DFT results

The (100) surface of Pd8Al2Sb (C2/m) (13.2 Å thick layer) was studied in SG4, where its vacuum work function equals 4.4 eV.
The (001) surface of AgCu4 (C2/m) (12.4 Å thick layer) was studied in r²SCAN+D3(BJ)-ATM, where its surface energy equals 2.0 J/m2.
A neutral K vacancy (8-fold site) in K4MnBr6 (R-3c) (44 atoms per supercell) was studied in DFT-r2SCAN, where its net spin magnetisation per cell equals 19 μB and its largest local spin magnetic moment μ_spin equals 4.487 μB.
Within DFT-HSE06, the (11-20) surface of Y3AsS2 (P-3m1) (7.9 Å film) is found to have a vacuum work function of 3.0 eV.
The (100) surface of YNi4Sb2 (P42/mnm) (7.4 Å film) was studied in optPBE-vdW, where its vacuum work function equals 4.6 eV.
The (010) surface of Zr2Ti3Ge4 (P21/c) (10.3 Å thick layer) was studied in r²SCAN+D3(BJ)-ATM, where its vacuum work function equals 3.3 eV.
Within DFT-PBEsol, Y4CoPd (C2/c) is found to have a lowest zone-center optical phonon frequency (negative if imaginary) of 40.48 cm-1.
Within v2-sregTM, a neutral Pd vacancy (site 4 of 5) in MnPd14Ga (P4/mmm) (32 atoms per supercell) (remark: doubtful) is found to have a net spin magnetisation per cell of 10.94 μB.